Calculated properties

| formula | symmetry | system | theory | remark | result |
|---|---|---|---|---|---|
| MgNi<sub>5</sub> | - | thin (010)-oriented layer, thickness of about 11 Å, with substitution of the outermost Ni by Pt | mBEEF | - | DOS within ~0.2 eV of E<sub>F</sub> 0.679 states/eV per atom; spin polarization near the Fermi level -41.92 %; highest spin moment of any atom 0.673 μ_B |
| HfSSe<sub>9</sub>Sn<sub>4</sub> | Cm, No. 8 | 2D slab, layer number N = 1 | r²SCAN+D3(BJ) | - | formation energy per atom -0.6 eV atom⁻¹ |
| NiPo | P63/mmc | - | PET-MAD-S 1.6 (machine-learned potential) | without LO-TO splitting | highest-frequency Γ mode without LO–TO splitting 158 cm^-1 |
| (110) AlMoNiTa surface | F-43m, No. 216 | film thickness 4.3 Å | DFT (PBEsol) | - | DOS within ~0.2 eV of E<sub>F</sub> 0.730 states/eV per atom |
| CoPdPtV | I-4m2, No. 119 | point defect Rh<sub>Co</sub>, substituted fraction x = 1/8 | DFT (r2SCAN) | doubtful | ΔE<sub>sub</sub> -0.3 eV |
| ordered MoSe<sub>1.5</sub>Te<sub>0.5</sub> | Pm, No. 6 | neutral point defect V<sub>Se</sub> (site 1 of 3), supercell of 24 atoms | DFT-LDA | - | DOS within ~0.4 eV of E<sub>F</sub> 0.409 states/eV per atom |
| (110) Ir<sub>4</sub>Ru surface | I4/m, No. 87 | film thickness 17.1 Å | DFT (r2SCAN) | - | vacuum work function 5.0 eV |
| (010) K<sub>4</sub>O<sub>4</sub>Th surface | C2/m, No. 12 | film thickness 5.6 Å | r²SCAN+D3(BJ) | - | E<sub>vac</sub> − E<sub>VBM</sub> 2.4 eV |
| 4H-germanium carbide | - | neutral point defect Ge<sub>C</sub> (site 1 of 2), C-rich environment, 32 atoms per supercell | DFT (r2SCAN) | - | formation energy E<sub>f</sub> 2.7 eV |
| Ga<sub>2</sub>I<sub>6</sub>Sn | R3, No. 146 | 2D slab, 4 layers thick | r²SCAN+D3(BJ) | - | electron affinity (EA) 3.6 eV |
| PtCo2Cu3 | Pm | - | DFT (PBEsol) | - | net magnetic moment μ 0.5 Bohr magnetons per atom |
| (001) Ga<sub>3</sub>La surface | C2/m, No. 12 | film thickness 13.9 Å | HSEsol | - | vacuum work function 4.0 eV |
| Ti3V3Pt2 | R32 | - | DFT (r2SCAN) | - | formation energy per atom -0.6 eV atom⁻¹ |
| ordered In<sub>0.5</sub>Ga<sub>1.5</sub>NAs | Pm, No. 6 | neutral point defect V<sub>As</sub> (next to 4 Ga), 32-atom supercell, referenced to the pure elements | DFT (PBEsol) | - | formation energy E<sub>f</sub> 0.8 eV |
| trinickel silicide (Ni<sub>3</sub>Si) | Pm-3m, No. 221 | point defect Cd<sub>Ni</sub>, substituted fraction x = 1/24 | r²SCAN-L | - | DOS within ~0.4 eV of E<sub>F</sub> 0.518 states/eV per atom |
| Au<sub>6</sub>Cu<sub>3</sub>In<sub>4</sub>Pd<sub>3</sub> | Fmmm, No. 69 | - | PET-OMAD-S (machine-learned potential) | - | compression modulus 140 GPa |
| CdCl<sub>6</sub>Sn | R-3, No. 148 | neutral point defect Cd<sub>i</sub>, supercell of 32 atoms | DD-r²SCANH | - | calculated energy gap between occupied and unoccupied states 2.660 eV |
| NbV<sub>5</sub>W<sub>4</sub> | P4/mmm, No. 123 | - | DFT (PBEsol) | - | DOS within ~0.2 eV of E<sub>F</sub> 0.977 states/eV per atom |
| InGaN2 | - | (100) film, about 8 Å thick ({11-20} on the underlying hexagonal axes), with Al for the outermost In | DFT (PBEsol) | - | calculated minimum direct energy gap 1.028 eV |
| ordered Hf<sub>0.5</sub>Ti<sub>0.5</sub>O<sub>2</sub> | P2<sub>1</sub>, No. 4 | neutral point defect V<sub>Hf</sub>, supercell of 24 atoms | DFT (r2SCAN) | - | total spin moment per cell 2 μ_B; highest spin moment of any atom 0.713 μ_B |
| La2Au2Ga | P4/mbm | (100) surface, 15.7 Å film | DFT (r2SCAN) | - | vacuum work function 3.0 eV |
| silver aluminum selenide (AgAlSe<sub>2</sub>) | P4<sub>2</sub>/m, No. 84 | (101)-oriented surface, film thickness 17.2 Å | vdW-DF3-opt2 | - | E<sub>vac</sub> − E<sub>VBM</sub> 6.1 eV |
| (110) BiIrTh surface | F-43m, No. 216 | film thickness 4.8 Å | PET-MAD-S 1.6+D3(BJ) (machine-learned potential) | - | E<sub>surf</sub> 1.2 J/m^2 |
| LiPd<sub>3</sub>Sr<sub>3</sub> | Cmcm, No. 63 | - | r²SCAN+SOC | - | DOS within ~0.4 eV of E<sub>F</sub> 0.404 states/eV per atom |